Computed values

r²SCAN run on ScAlGe [I4/mmm, no. 139] finished: a-axis length = 3.951 Å, unit-cell parameter c = 13.73 Å, density = 4.479 g/cc, mean nearest-neighbor separation = 2.745 Å, shortest nearest-neighbor distance = 2.744 Å